First-principles data

Q: What does r²SCAN + SOC give for ZnIn4P4S (R3m) (remark: The undoped crystal's own electrons and holes change the coefficient by 10 μV/K or more up to 10¹⁸ per cm³ at 900 K, and the second set's often at heavier doping and lower temperature too. Those values hang on the gap, and on giving electrons and holes the same relaxation time. r2SCAN usually makes a gap too narrow. HSE06 gives these bands a gap of 1.36 eV)?
A: The n_i at 600 K is 9.8e+14 cm⁻³ and the n_i at 900 K is 4.6e+16 cm⁻³.